We ran DFT-PBEsol on a cubic PdCo3(111) slab [Pm-3m, cubic] (8.3 Å thick layer) and found that its work function is 5.2 eV.
We ran DFT-PBEsol on a tetragonal InPt2Mg(100) slab [I4/mmm, tetragonal] (8.3 Å thick layer) and found that its work function is 4.3 eV.